Calculated properties

When the complex formed by a carbon dopant on an oxygen site and a gallium dopant on a silicon site in quartz (O2Si) (P3221) (charge 0, spin 1/2, about C1 symmetry, nucleus: Ga with 2 O at 1.75 to 1.77 Å and 1 C at 1.89 Å, part of the defect, 1.89 Å from the atom with the most spin) is calculated with HSE06 (remark: the isotropic part lacks core polarization), the ⁶⁹Ga principal hyperfine coupling constant (smallest in magnitude) is -235 MHz, the intermediate-magnitude principal value of the ⁶⁹Ga hyperfine tensor is -247 MHz and the largest-magnitude principal value of the ⁶⁹Ga hyperfine tensor is -258 MHz. We ran HSE06 on a hydrogen interstitial defect in AsGa (charge 0, spin 1/2, about C3v symmetry, nucleus: Ga with 1 H at 1.68 Å and 3 As at 2.43 Å, 3.39 Å from the atom with the most spin) (remark: this charge is never the stable one; the isotropic part lacks core polarization) and found that its ⁶⁹Ga principal hyperfine coupling constant (smallest in magnitude) is 953 MHz, its intermediate-magnitude principal value of the ⁶⁹Ga hyperfine tensor is 953 MHz and its largest-magnitude principal value of the ⁶⁹Ga hyperfine tensor is 1142 MHz. We ran HSE06 on an indium–oxygen divacancy in GaInO4Zn (P2/m) (Ga and Zn ordered in rows, charge 0, spin 1/2, on the In site with 6 O at a mean 2.19 Å and the O site with 3 In and 1 Zn at a mean 2.12 Å, about Cs symmetry, nucleus: Ga with 5 O at 1.86 to 2.22 Å, 4.61 Å from the atom with the most spin, mean of 2 alike) (remark: the isotropic part lacks core polarization) and found that its ⁶⁹Ga principal hyperfine coupling constant (smallest in magnitude) is -2.23 MHz, its intermediate-magnitude principal value of the ⁶⁹Ga hyperfine tensor is -2.96 MHz and its largest-magnitude principal value of the ⁶⁹Ga hyperfine tensor is -3.05 MHz. We ran HSE06 on a phosphorus dopant on an oxygen site in beta-Ga2O3 (C2/m) (charge 0, spin 1/2, on the O site with 3 Ga at a mean 1.91 Å, about Cs symmetry, nucleus: Ga with 6 O at 1.94 to 2.08 Å, 4.51 Å from the atom with the most spin, mean of 2 alike) (remark: this charge is never the stable one; the isotropic part lacks core polarization) and found that its ⁶⁹Ga principal hyperfine coupling constant (smallest in magnitude) is 16.2 MHz, its intermediate-magnitude principal value of the ⁶⁹Ga hyperfine tensor is 16.5 MHz and its largest-magnitude principal value of the ⁶⁹Ga hyperfine tensor is 21.9 MHz. When a cobalt interstitial defect in GaN (charge +1, spin 1, about C3v symmetry, nucleus: Ga with 4 N at 1.94 to 1.96 Å, 3.81 Å from the atom with the most spin, mean of 3 alike) is calculated with HSE06 (remark: the isotropic part lacks core polarization), the ⁶⁹Ga principal hyperfine coupling constant (smallest in magnitude) is -0.27 MHz, the intermediate-magnitude principal value of the ⁶⁹Ga hyperfine tensor is -0.78 MHz and the largest-magnitude principal value of the ⁶⁹Ga hyperfine tensor is -1.49 MHz. When the gallium vacancy in GaP (charge -1, spin 1, about C3v symmetry, nucleus: Ga with 4 P at 2.36 to 2.37 Å, 4.61 Å from the atom with the most spin, mean of 3 alike) is calculated with HSE06 (remark: the isotropic part lacks core polarization), the ⁶⁹Ga principal hyperfine coupling constant (smallest in magnitude) is -4.84 MHz, the intermediate-magnitude principal value of the ⁶⁹Ga hyperfine tensor is -5.00 MHz and the largest-magnitude principal value of the ⁶⁹Ga hyperfine tensor is -5.31 MHz. We ran HSE06 on a gallium dopant on a tin site in rutile O2Sn (P42/mnm) (charge 0, spin 1/2, about C2v symmetry, nucleus: Ga with 6 O at 1.90 to 2.20 Å, part of the defect, 2.2 Å from the atom with the most spin) (remark: the isotropic part lacks core polarization) and found that its ⁶⁹Ga principal hyperfine coupling constant (smallest in magnitude) is -26.0 MHz, its intermediate-magnitude principal value of the ⁶⁹Ga hyperfine tensor is -26.4 MHz and its largest-magnitude principal value of the ⁶⁹Ga hyperfine tensor is -26.5 MHz.